Simulation summary

[r²SCAN] orthorhombic Sc3BC3 (space group Cmcm): interband ε2 (0.5 eV) = 8.2, interband ε2 (0.75 eV) = 4.4, interband ε2 (1 eV) = 5.3, interband ε2 (1.25 eV) = 6.8, interband ε2 (1.5 eV) = 15, interband ε2 (2 eV) = 9.8
[r²SCAN] monoclinic Li2SrNpSe4 (space group P2/m): electron density of states mass = 6.3 m_e, effective density of conduction states at 300 K = 4e+20 per cm³, distance to the next conduction band of its spin = 0.00 eV, hole mass = 1.5 m_e, hole density of states mass = 2.5 m_e, effective density of valence states at 300 K = 9.8e+19 per cm³
[r²SCAN] orthorhombic Na5InO4 (space group Pbca): field gradient Vzz (In) = -6.10 ×10²¹ V/m², field gradient's asymmetry (In) = 0.33, quadrupole coupling size (In) = 114 MHz, highest NQR line (In) = 18.8 MHz
[r²SCAN] rhombohedral Ti2V2W3 (space group R-3m): magnetic moment = 0.46 μB per atom